## zinc-blende gallium monophosphide (F-43m, cubic), technetium at the gallium position, charge -1, spin 1/2, about C3v symmetry, nucleus: P with 1 Tc at 2.33 Å and 3 Ga at 2.34 Å, 2.33 Å from the atom with the most spin
r2SCAN on HSE06 geometries results
remark: the isotropic part lacks core polarization
isotropic ³¹P hyperfine coupling a: 47.6 MHz
axial ³¹P hyperfine coupling b (A∥ = a + 2b): 16.3 MHz

## NbN (niobium mononitride) (P-6m2, #187), interstitial Mn diffusion
r2SCAN meta-GGA results
remark: not checked against measurements
migration barrier (in all three dimensions): 2.90 eV
solution energy at the highest saddle (against bulk Mn): 9.99 eV

## La-doped InGaZnO₄ (R3m, 11.1% of Zn sites substituted, 1.4×10²¹ cm⁻³), non-SOC calculation, crystal with distinct Ga and Zn layers, ordered array of charge-neutral dopants, undoped lattice constants from r2SCAN
HSE06 on r2SCAN geometries results
remark: this method missed its lab check
calculated change in the band gap on doping (between the host-like band edges): 0.062 eV

## the aqueous conversion of [Ti(C6H13NO3)(OH)2] (distorted octahedral, singlet, ligand bound by 2 alcohol O, 1 alcohol OH and 1 amine N, protonated at coordinated alcohol O) to [Ti(C6H12NO3)(OH)(H2O)] (octahedral, singlet, ligand bound by 3 alcohol O and 1 amine N), balanced by liquid water; ligand, in any protonation state: triethanolamine
PBE0-D3(BJ)/SMD//B3LYP-D4 with no outer waters results
remark: not checked against measurements
standard Gibbs energy change at 25 °C: 1.9 kJ/mol

## Cd_BV_N centre in freestanding single-layer hexagonal BN
dielectric-dependent range-separated hybrid r2SCAN results
remark: such values missed their lab check
transition level above valence band (+1/0): 0.81 eV
transition level relative to the vacuum level (+1/0): -7.04 eV
transition level above valence band (0/-1): 6.02 eV
transition level relative to the vacuum level (0/-1): -1.83 eV

## MgZnSe2 (P-4m2), Ru on Zn's site, an ordered alloy, with the pure elements as reservoirs
rev-vdW-DF2 with HSE06 band edges results
remark: not checked against measurements
formation energy with Fermi level in mid gap: 3.77 eV
most stable charge with Fermi level in mid gap: 1 e

## atomic S adsorbed on stepped Rh(211), 1.4 S/nm², most stable site
rev-vdW-DF2 results
vibrational frequency of S in the fixed host (lowest of three modes): 182 cm⁻¹
vibrational frequency of S in the fixed host (middle of three modes): 218 cm⁻¹
vibrational frequency of S in the fixed host (highest of three modes): 275 cm⁻¹

## clean TiN(100) surface, C atom (bonded to 2 H and 2 C; one of 2 alike) of intact adsorbed BuSH, adsorbate coverage of 0.86 per nm²
RPBE ΔSCF on r2SCAN+rVV10 geometries results
remark: not checked against measurements; the hole is probably overscreened in this small cell
core-level C 1s binding-energy shift (relative to C bonded to 2 H and 2 C in gaseous BuSH, the lower in binding energy of 2 such, after adding the adsorbate-free surface's work function): -1.56 eV

## MoCl₅* → MoCl₄* + Cl* on Mo(321) already carrying 16.2 × 10¹⁴ B adatoms/cm², simulation cell of 1.11 nm² in the surface plane
r2SCAN+rVV10//rev-vdW-DF2 results
remark: the same calculation in rev-vdW-DF2 missed its lab check on clean surfaces' barriers; it may split as it lands; the search may have missed a lower arrangement of the layer
activation barrier from the adsorbed reactant: 0.19 eV

## N at the Σ17 (410)[001] symmetric tilt grain boundary in fcc Cu, interstitial, 1.26 solute atoms per nm²
r2SCAN meta-GGA results
shortest N-Cu distance: 1.92 Å
Bader charge of the N solute: -1.25 e
expansion normal to the boundary, relative to the clean one: 0.07 Å

## B_i near the a-Al₂O₃/a-InGa₃Zn₂O₈ interface, 1.4 Å into the amorphous InGa3Zn2O8 from interface 2, bonded to 4 O at charge +3, bonded to 1 Ga + 2 O at charge +1, Fermi level at the VBM of amorphous InGa3Zn2O8, against α-rhombohedral B
r2SCAN meta-GGA results
remark: one site in one model; includes a wider rearrangement of the stack; the defect moves or rebonds away from this site; not checked against measurements
formation energy (charge +1): -2.78 eV

## 2×1-reconstructed Ge(100) with each dimer atom terminated by one H, reaction Ge-H* + Ti(NMe2)4 → Ge-NMe2* + TiH(NMe2)3 (ligand's swap with surface hydrogen), 1.28 nm² slab cell
ωB97M-V//r2SCAN+rVV10 results
remark: not checked against measurements; a lower path may exist
activation barrier (largest rise from a minimum to a saddle): 1.13 eV
transition-state energy (relative to the separated reactants): 0.37 eV
reverse barrier (largest rise from a minimum to a saddle): 0.43 eV
overall barrier (largest rise from any state to a later one, desorption included): 1.50 eV

## S on an Al site at the Al-terminated θ-CuAl₂(001)/N-terminated WC-type TaN(0001) coincidence interface, 1.08 nm² of interface per solute atom, surface cell ratio 3:15, relative rotation 15°, residual TaN strain 0.1% / -3.7%
RPBE results
remark: the same calculation in r2SCAN missed its lab check; an idealized interface, with no sites tried inside the TaN; the fracture surfaces are metastable; may depend strongly on the coverage; the conductor would break within itself first
Rice-Wang change in the work of separation per solute atom (negative if embrittling) (solute on the CuAl2 fracture surface): -1.20 eV

## amorphous indium-zinc oxide (1:3 In:Zn), O atom (neighbours Zn at 1.93 Å (which has 4 O), Zn at 1.97 Å (4 O), Zn at 1.98 Å (4 O), Zn at 2.40 Å (4 O); 2.7 Å from the defect) at an O vacancy holding one H (charge +1; as H on metal; the missing O was bonded to 4 Zn; nearest metals Zn at 1.9 Å, Zn at 2.0 Å, Zn at 2.0 Å, Zn at 3.0 Å and Zn at 3.5 Å)
HSE06 ΔSCF on r2SCAN geometries results
remark: not checked against measurements; a learned potential made the glass; without the cell's charged background, about 0.2 eV higher per unit of positive charge
core-level O 1s binding-energy shift (relative to its element's mean in the defect-free film): 0.16 eV

## B(OH)₂-OSi(OH)₃ + HF reaction in water (B–O cleavage, borosilicate glass cluster model), 1 explicit waters beyond the reactants, c(etchant) = 1 mol/L, associative
ωB97M-V/SMD//B3LYP-D4 results
remark: this method missed its lab check
electronic energy of the third intermediate relative to the separated reactants (adduct): -9.8 kJ/mol
electronic energy of the fourth transition state relative to the separated reactants (B-O breaks): -7.9 kJ/mol
electronic energy of the product complex relative to the separated reactants: -31.7 kJ/mol

## hydroxylated α-Al₂O₃(0001) with 15.3 bridging OH per nm², reaction O-H* + PCl3 → O-PCl2* + HCl (first ligand exchange), periodic cell with a 1.37 nm² cross section
r2SCAN+rVV10 results
change in the cell's outward dipole (after the step, with any gaseous product gone, from the surface before the step): -0.60 e Å